We ran PBE on a neutral Hf monovacancy (VHf) (site 2 of 2) in ordered Hf0.75Ti0.25O2 in C222, no. 21 (36-atom simulation cell) and found that its mean outward shift of the defect site's first shell of neighbours is 0.235 Å and its largest shift of a host atom is 0.498 Å.

We ran PBE on a SnGeSi(100) slab in Imm2, no. 44 (slab thickness 4.1 Å, H-passivated) and found that its ionization energy is 4.90 eV.

We ran PBEsol on a RuFe2Pd(110) slab in P4/mmm, no. 123 (thickness t = 6.3 Å) (remark: not the ground state) and found that its net moment is 1.85 μB/atom.

When Na4MnNiCl8 in P2/m is calculated with PBE, the net moment is 0.50 μB/atom.

When a S substitutional on N (SN) (site 1 of 2) in β-Ge3N4 (1/16 substitution) is calculated with rev-vdW-DF2, the computed widest gap near the Fermi level is 1.079 eV and the computed gap between filled and empty levels is 0.000 eV.

We ran PBE+D3(BJ) on a 2D form of ordered Sn0.75Si0.25S2 in C2/m, no. 12 (2 ML) and found that its cleavage energy is 0.34 J/m2.

When a neutral Li antisite on the Al site (LiAl) in LiYAlSi2 in Imm2, no. 44 (35-atom cell, chemical potentials of the pure elements) is calculated with RPBE (remark: doubtful: it includes the strain energy of another functional's geometry), the defect formation energy is 0.03 eV.

We ran PBE on an AgSbSeTe(11-20) slab in P3m1, no. 156 (thickness t = 4.2 Å) and found that its mean distance to the nearest neighbour is 2.642 Å, its distance between the film's outermost nuclei is 3.196 Å and its shortest distance between two atoms is 2.614 Å.

When a neutral H interstitial defect (H_i) in ordered Hf0.75Ti0.25N in Pm-3m, no. 221 (32-atom cell, chemical potentials of the pure elements) is calculated with PBEsol (remark: doubtful: it includes the strain energy of another functional's geometry), the defect formation energy is 1.50 eV.

We ran PBE+D3(BJ) on a thin (110)-oriented layer of InAs (about 9 Å thick, with phosphorus in place of the outermost arsenic) and found that its electron affinity is 4.26 eV.

We ran SevenNet-l3i5 (machine-learned potential) on TiSO in Cmmm, no. 65 and found that its volume is 14.4 Å³/atom.

We ran HSE06@PBE on ordered AlSe0.5S0.5 in R3m, no. 160 and found that its computed band gap is 2.00 eV.

When a WMo5(100) slab in P2/m, no. 10 (thickness t = 10.9 Å) is calculated with PBE, the density of states within about 0.2 eV of the Fermi level is 0.591 states/eV per atom.

We ran PBE on a neutral Ti vacancy in ZrTiN2 in P-6m2 (36-atom cell) and found that its density of states within about 0.4 eV of the Fermi level is 0.310 states/eV per atom.

When a Ga2S3(11-20) slab in R-3c, no. 167 (thickness t = 9.3 Å) is calculated with r2SCAN+D3(BJ) (remark: doubtful: it includes the strain energy of another functional's geometry), the surface energy is 0.64 J/m2.

We ran HSE06+D3(BJ) on an InGa5As6(010) slab in Cm, no. 8 (thickness t = 18.6 Å) (remark: doubtful: the result may owe much to the strain of another method's geometry) and found that its computed band gap is 1.24 eV.